Formula & Case & Theory & Remark & Result \\
\hline
Si2H6* → SiH3SiH2* + H* over Si-terminated NbSi2(10-12) in the presence of 3.9 N(CH3)2 per nm² & in-plane cell area 1.53 nm² & optB88-vdW//rev-vdW-DF2 & the same calculation in rev-vdW-DF2 missed its lab check on clean surfaces' barriers; the layer rearranges into a higher form than its reference, and a lower one may exist; an adsorbed state may be short-lived & activation barrier from the adsorbed reactant 0.02 eV \\
reaction MeCpH* → (MeCp)* + H* on Si-terminated ZrSi2(021) (axes c < a < b) & MeCpH: 1-methylcyclopentadiene & rev-vdW-DF2 & this method missed its lab check & activation barrier from the adsorbed reactant 0.77 eV; energy of the transition state relative to the gas-phase reactant -0.73 eV \\
reaction Si3H8* → SiH3SiH2SiH2* + H* on Si-terminated tetragonal MoSi2(112) precovered with 1.8 C6H6 per nm² & in-plane cell area 1.65 nm² & RPBE//rev-vdW-DF2 & the reactant is unbound in this method, so this means little & activation barrier from the adsorbed reactant 0.69 eV \\
*CHCHCCHC → *CHCHCCC + *H on the Co/Si-terminated CoSi2(110) facet & - & RPBE//rev-vdW-DF2 & - & activation barrier from the adsorbed reactant 1.19 eV \\
the reaction Si2Cl6* → SiCl2SiCl3* + Cl* on Si-terminated IrSi(011) (axes b < a < c) precovered with 7.6 Cl per nm² & 1.57 nm² cell & rev-vdW-DF2 & this method missed its lab check on clean surfaces' barriers; the layer rearranges into a higher form than its reference, and a lower one may exist & activation barrier from the adsorbed reactant 2.42 eV; energy of the transition state relative to the gas-phase reactant 2.00 eV; energy of the transition state less that on the clean surface, both relative to the gas 1.88 eV \\
AlCl3* decomposition to AlCl2* + Cl* over Al/Sc-terminated Al3Sc(111) with 10.3 atoms/nm² of predeposited scandium & in-plane cell area 1.16 nm² & RPBE//rev-vdW-DF2 & the program warned about an electronic state; an adsorbed state may be short-lived; it may split as it lands; the surface itself rearranges & activation barrier from the adsorbed reactant 0.10 eV \\
dissociation of adsorbed SiHCl3 into adsorbed SiCl3 and adsorbed H on the Si-terminated (011) surface of MnP-type RhSi (b < a < c setting) precovered with 7.6 Cl per nm² & in-plane cell area 1.58 nm² & rev-vdW-DF2 & this method missed its lab check on clean surfaces' barriers; the layer rearranges into a higher form than its reference, and a lower one may exist & activation barrier from the adsorbed reactant 0.97 eV; energy of the transition state relative to the gas-phase reactant 0.65 eV \\
reaction Ni(acac)2* → Ni(CH3C(O)CHC(CH2)O)(acac)* + H* on Ni/Si-terminated NiSi(111) precovered with 2.6 H per nm² & 1.54 nm² cell, acac: acetylacetonate & r2SCAN+rVV10//rev-vdW-DF2 & the same calculation in rev-vdW-DF2 missed its lab check on clean surfaces' barriers & activation barrier from the adsorbed reactant 1.23 eV \\
dissociation of adsorbed RhCl(PF3)2 into adsorbed Rh(PF3)2 and Cl on O-precovered Rh(211) (7.9 O atoms per nm²) & in-plane cell area 1.78 nm² & rev-vdW-DF2 & this method missed its lab check on clean surfaces' barriers; the surface itself rearranges; the layer rearranges into a higher form than its reference, and a lower one may exist; it may split as it lands; the barrier may be far too high, as the path may not begin at the reactant's lowest pose; the saddle has no imaginary mode on a rigid slab & activation barrier from the adsorbed reactant 0.63 eV \\
Pt(CH3)(CO)* fragmentation step giving Pt(CO)* + CH3* on an Pt(111) slab & - & RPBE//rev-vdW-DF2 & - & activation barrier from the adsorbed reactant 0.61 eV \\
C2H6* dissociation to C2H5* + H* over Si-terminated HfSi(210) (lattice constants b < c < a) & - & RPBE//rev-vdW-DF2 & - & activation barrier from the adsorbed reactant 1.30 eV; energy of the transition state relative to the gas-phase reactant 1.37 eV \\
Ni(CH2CHCH2)2* → Ni(CH2CHCH2)(CH2CHCH)* + H* on the Ni-terminated δ-Ni2Si(100) surface (b < a < c setting) with 13.4 Si/nm² preadsorbed & in-plane cell area 1.05 nm² & r2SCAN+rVV10//rev-vdW-DF2 & the same calculation in rev-vdW-DF2 missed its lab check on clean surfaces' barriers; the surface itself rearranges & activation barrier from the adsorbed reactant 1.41 eV; energy of the transition state relative to the gas-phase reactant -2.11 eV \\